Simulation summary

Q: What does PBEsol give for MoSiGe in P3212, No. 153?
A: The strong-absorption onset (α = 10 μm⁻¹) is 1.023 eV, the R at 589 nm is 50.95 %, the refractive index at a wavelength of 193 nm is 2.101 and the optical constant k at λ = 193 nm is 3.565.